Computed values

[SevenNet-0 (machine-learned potential)] Al2TaTi (Cmmm): incompressibility = 148 GPa
[DFT (PBEsol)] Zn2MgSe3 (P3m1): incompressibility = 58 GPa
[PET-OMAD-S (machine-learned potential)] GaSc3N (Pm-3m): incompressibility = 114 GPa
[DFT (r2SCAN)] In3NiCo2 (C2/m): incompressibility = 126 GPa
[HSE12] GaAlRu2 (P4/mmm): incompressibility = 234 GPa
[DFT (PBEsol)] Ag3Co2Ti3 (P-62m): incompressibility = 156 GPa
[DFT (PBEsol)] CuPt2W (P4/mmm): incompressibility = 258 GPa
[MACE-MPA-0 (machine-learned potential)] In6AlP6Sb (R3m): incompressibility = 65 GPa
[PET-MAD-S 1.6 (machine-learned potential)] Li6TePo2 (Immm): incompressibility = 25 GPa
[DFT (PBEsol)] CaSrBr2 (R-3m): incompressibility = 14 GPa
[DFT-LDA] Ga2Al2Cr (Fmmm): incompressibility = 103 GPa
[DFT (PBEsol)] TiMoRu3Co3 (P4mm): incompressibility = 279 GPa
[MACE-MPA-0 (machine-learned potential)] Zn5MgS3Se3 (P3m1): incompressibility = 60 GPa
[hybrid DFT (HSE06)] PtIrGe (F-43m): incompressibility = 236 GPa
[hybrid DFT (HSE06)] PdNb2C (R-3m): incompressibility = 213 GPa
[DFT (PBEsol)] Mo2In3Sb (Fmm2): incompressibility = 105 GPa
[MACE-MPA-0 (machine-learned potential)] Sr2CN2O (R-3m): incompressibility = 67 GPa
[DFT (PBEsol)] HfV2Pd2 (Cmcm): incompressibility = 174 GPa
[SG4] PbAlCa6O2 (Fm-3m): incompressibility = 55 GPa
[rVV10] Sc2S2BrI (Pmm2): incompressibility = 28 GPa
[SevenNet-l3i5 (machine-learned potential)] Ir3Cu (Cmmm): incompressibility = 289 GPa
[DFT (PBEsol)] ZnHgCd2Te4 (Amm2): incompressibility = 43 GPa
[DFT (PBEsol)] Ca2YZn3 (P4/mmm): incompressibility = 45 GPa
[DFT (PBEsol)] AuBa2P (R3m): incompressibility = 29 GPa